First-principles data

rev-vdW-DF2 run on CH₃CH₂I(ad) → C₂H₅(ad) + I(ad) on EtCp/Mo(110) (EtCp precoverage 2.3 × 10¹⁴ cm⁻²), 1.75 nm² surface supercell (remark: the barrier may be too high, as the path starts above the reactants' lowest state; the barrier may be too low, as DFT didn't follow the whole path) finished: transition-state C–I bond length for the bond being broken = 2.73 Å, TS imaginary mode frequency with a frozen slab (absolute value) = 145 1/cm, net Bader charge on the adsorbate in the activated complex = -0.40 e, E_ZPE(TS) − E_ZPE(IS) = -0.06 eV